Computed values

1. orthorhombic Hf$_{2}$N$_{2}$Te (space group Immm): LC-ωPBE computed direct band gap 6.542 eV